crystal & space group & method & remark & total energy with respect to the P41212 structure [meV atom⁻¹] \\
\hline
GeSe2 & P-3m1 & DFT-LDA & doubtful: it includes the strain energy of another functional's geometry & 3.56 \\